First-principles data

crystal, system, method, remark, "change in the 10 Å migration barrier from the lowest site, relative to r2SCAN [eV]"
one extra Na atom in porous carbon-doped silicon oxide (SiCOH) with two methyl groups for each three Si, "total charge +1, sample mean over the set of cells", RPA on r2SCAN's orbitals, not checked against measurements; the glass is a bond-switching model; a saddle is unconfirmed; from 1 of 3 cells, -0.03
interstitial K in amorphous Ga2O3, "total charge +1, sample mean over the set of cells", RPA on r2SCAN's orbitals, not checked against measurements; a learned potential made the glass; a lower path may be missing; from 1 of 2 cells, 0.09
interstitial Na in amorphous Zn2SiO4, "total charge +1, sample mean over the set of cells", RPA on r2SCAN's orbitals, "not checked against measurements; a learned potential made the glass; may be too low, as a lower state was found; from 1 of 2 cells", 0.02
additional copper atom in an amorphous SiOCN matrix containing 11% hydrogen, "total charge +1, sample mean over the set of cells", RPA on r2SCAN's orbitals, not checked against measurements; the glass is a bond-switching model; from 1 of 3 cells, -0.02
interstitial K in amorphous ZrSiO4, "total charge +1, sample mean over the set of cells", RPA on r2SCAN's orbitals, not checked against measurements; a learned potential made the glass; from 1 of 2 cells, -0.05
amorphous BN (sp²-bonded) containing one interstitial Al atom, "total charge +1, sample mean over the set of cells", RPA on r2SCAN's orbitals, "not checked against measurements; the glass is a bond-switching model; an electronic state is unsure; may be too low, as a lower state was found; a lower path may be missing; from 1 of 3 cells", 0.27
interstitial Li in amorphous MgAl2O4, "total charge +1, sample mean over the set of cells", RPA on r2SCAN's orbitals, not checked against measurements; a learned potential made the glass; from 1 of 2 cells, 0.04
interstitial Cu in amorphous Na2Si2O5, "total charge +1, sample mean over the set of cells", RPA on r2SCAN's orbitals, not checked against measurements; a learned potential made the glass; a saddle is unconfirmed; a lower path may be missing; from 1 of 2 cells, 0.00